Calculated properties

Task: estimate the AFQMC on the volume (against r²SCAN) result for monoclinic Al2Se3 (aluminum selenide) (Cc, no. 9).
Answer: auxiliary-field quantum Monte Carlo correction to the volume -2.6 %

Q: What does AFQMC on the volume (against r²SCAN) give for monoclinic Mg2Ge3O8 (C2/m, no. 12)?
A: The auxiliary-field quantum Monte Carlo correction to the volume is 0.1 %.

Q: What does AFQMC on the volume (against r²SCAN) give for Ag2GaBO4 (I-4)?
A: The auxiliary-field quantum Monte Carlo correction to the volume is -0.4 %.